Simulation summary

Within transition-state theory on r²SCAN+rVV10, RuO4 adsorbed on a full inhibitor layer of hexanethiol (bound by HexSH → C6H13S* + ½ H2; 5.7 per nm²), less one molecule per cell, on Ru(0001) (clean surface) (simulation cell cross-section 1.57 nm²) (remark: not checked against measurements; with estimated vibrations) is found to have an activation energy for molecular desorption from the Arrhenius equation at 250 °C of 4.21 eV, a log10 of the frequency factor for molecular desorption in s⁻¹ at 250 °C of 17.7, a log10 of the rate coefficient for molecular desorption in s⁻¹ at 150 °C of -32.5, a log10 of the rate coefficient for molecular desorption in s⁻¹ at 250 °C of -22.9 and a log10 of the rate coefficient for molecular desorption in s⁻¹ at 350 °C of -16.4.